Computed values

AlCoMn (P3̄m1, No. 164)
functional: r2SCAN
heat of formation: -0.35 eV per atom

Ba₂O₆TeZn (Fm3̄m, No. 225)
functional: r2SCAN+rVV10
heat of formation: -2.29 eV per atom

HN₂SiTa (P3m1, No. 156)
functional: r2SCAN+rVV10
heat of formation: -0.85 eV per atom

AlTi₂V (Cmcm, No. 63)
functional: r2SCAN
heat of formation: -0.29 eV per atom

Mo₆Te₆Ti (C2/m, No. 12)
functional: r2SCAN+rVV10
heat of formation: -0.33 eV per atom

Fe₄P₂Si₂Sr (P4/nmm, No. 129)
functional: r2SCAN
heat of formation: -0.54 eV per atom

Mo₂O₅P (I4₁/amd, No. 141)
functional: r2SCAN+U
heat of formation: -1.98 eV per atom

CoNbO₆Sn (P2₁2₁2, No. 18)
functional: r2SCAN+U+rVV10
heat of formation: -2.13 eV per atom